First-principles data

LiICl2 (P63/mmc) by HSE12 => calculated smallest direct gap 2.452 eV, hole mass (harmonic mean over directions) 0.943 m_e
SrMgSn2O6 (R3, #146) by MACE-MPA-0 (machine-learned potential) => lowest optical phonon at the zone centre (negative if imaginary) 126.4 cm⁻¹
CrCo5 (P4/mmm) by MACE-MPA-0 (machine-learned potential) => lowest optical phonon at the zone centre (negative if imaginary) 107.1 cm⁻¹
Zn4AlGaO7 (P6_3/mmc, #194), under biaxial strain of +1.5% in the (0001) plane by LC-ωPBE => calculated band gap 8.8 eV
BaTiAs2 (P6_3/mmc, #194) by PBEsol+DMFT => calculated band gap 0.0 eV
CoNi3Pd4 (R3m, #160) by EAM (force field) => elastic constant C44 47.58 GPa, Poisson's ratio (Hill average) 0.353, longitudinal speed of sound in a polycrystal 4.765 km/s, transverse speed of sound in a polycrystal 2.273 km/s, elastic Debye temperature 322.2 K
CuGa2SbSe2 (I-4m2, #119) by EV93 => reflectance at 589 nm 28.76 %, refractive index at 589 nm 3.208, extinction coefficient at 589 nm 0.551, refractive index at 193 nm 1.541, extinction coefficient at 193 nm 2.266
BaSrCu2S2F2 (P4mm, #99) by SevenNet-0 (machine-learned potential) => lowest optical phonon at the zone centre (negative if imaginary) 29.61 cm⁻¹
KMg4Sb3 (R-3m, #166) by HSEsol => calculated smallest direct gap 1.311 eV
PtNi2Si4 (R-3m, #166) by GFN1-xTB (tight binding) (remark: without LO-TO splitting) => top optical phonon 289 cm-1
RuGe (P63/mmc), started as NiAs type by MN15-L => density of states within about 0.2 eV of the Fermi level 0.485 states/eV per atom
SbPS (P4/nmm, #129) by HSE06+D3(BJ) (remark: without LO-TO splitting) => top optical phonon 245 cm-1
MnRu5Co6 (Cmmm), on the lattice of MnFe5Co6 by HSE => calculated band gap 0.0 eV
TiSeHBr (R3m, #160) by GW (G0W0@HSE06) => calculated smallest direct gap 2.542 eV
CsLuCl2Br2 (R3m, #160) by GGA-PBEsol => volume 32 Å³/atom
HfZr2SiC4 (P3m1, #156) by r²SCAN-L => calculated smallest direct gap 1.405 eV
CoNiCu3 (Cm, #8) by DFT-LDA => net moment 0.4 μB/atom
Ag5In2Sn (I4/mmm, #139) by PET-OMat-S (machine-learned potential) => energy of formation 0.0 eV/atom
Co2Cu5Ni5 (C2/m, #12) by HSE => net moment 0.7 μB/atom
La3CuZrS7 (P6_3, #173) by HSE => calculated band gap 2.8 eV
MoAl12 (Im-3) by rMGGAC => density of states within about 0.4 eV of the Fermi level 0.286 states/eV per atom
TaMnRhPt (Pmmm, #47), ferromagnetic alignment by DFT-LDA => net moment 0.5 μB/atom
Ca2LaIn9 (I4/mmm, #139), I4/mmm chemical order, 67% hetero-pairs by r²SCAN => density of states within about 0.4 eV of the Fermi level 0.490 states/eV per atom, energy relative to the P4/mmm order 4.167 meV/atom
chalcopyrite AgInS2, under biaxial strain of +1.5% in the (001) plane by PBE0-1/3 => calculated band gap 2.8 eV; vs measured: unstrained AgInS2 (chalcopyrite, I-42d): band gap = 1.9 eV